monoclinic Bi₂La₅O₁₂ (C2/m) | r2SCAN | interband ε_2 at 0.5 eV: 0.18 | interband ε_2 at 0.75 eV: 0.10 | interband ε_2 at 1 eV: 0.02 | interband ε_2 at 1.25 eV: 0.00 | interband ε_2 at 1.5 eV: 0.00 | interband ε_2 at 2 eV: 0.06
Nb3CTe3 (P21/m) | r2SCAN | interband ε_2 at 3 eV: 13 | interband ε_2 at 5 eV: 10